Simulation summary

* Mg3BN3 (magnesium boronitride) (P4/mmm, no. 123), -1% biaxial strain in the (001) plane: r2SCAN meta-GGA (remark: without LO-TO splitting) highest optical phonon frequency at Γ 1785 cm^-1
* Mg2Pd3In (R-3m, no. 166): HSE06 hybrid DFT (remark: without LO-TO splitting) highest optical phonon frequency at Γ 294 cm^-1
* BaSrCrTaO6 (F-43m): MACE-MPA-0 (machine-learned potential) (remark: not the ground state; without LO-TO splitting) highest optical phonon frequency at Γ 787 cm^-1
* Zr2TeSe6 (C2/m, no. 12): rVV10 (remark: without LO-TO splitting) highest optical phonon frequency at Γ 227 cm^-1
* Ta2TiSi3C6 (P3m1, no. 156): r2SCAN meta-GGA (remark: without LO-TO splitting) highest optical phonon frequency at Γ 786 cm^-1
* RbAlTe2 (C2/c, no. 15): SevenNet-l3i5 (machine-learned potential) (remark: without LO-TO splitting) highest optical phonon frequency at Γ 334 cm^-1
* MnAu4 (I4/m), on the lattice of TiAu4: PET-OMat-S (machine-learned potential) (remark: without LO-TO splitting) highest optical phonon frequency at Γ 152 cm^-1
* GeSi10C (P3m1, no. 156): MACE-MPA-0 (machine-learned potential) (remark: without LO-TO splitting) highest optical phonon frequency at Γ 637 cm^-1
* MgRuRhSi (F-43m): DFT (PBEsol) (remark: without LO-TO splitting) highest optical phonon frequency at Γ 367 cm^-1
* Ga3AlP2Sb2 (R3m, no. 160), +1.2% uniaxial strain along [11-20]: DFT (PBEsol) (remark: without LO-TO splitting) highest optical phonon frequency at Γ 426 cm^-1
* TlF (thallous fluoride) (P4/nmm, no. 129), at 1.5 GPa: r2SCAN+rVV10 (remark: without LO-TO splitting) highest optical phonon frequency at Γ 241 cm^-1
* Y6MoO12 (R-3, no. 148): PET-MAD-S 1.6 (machine-learned potential) (remark: without LO-TO splitting) highest optical phonon frequency at Γ 738 cm^-1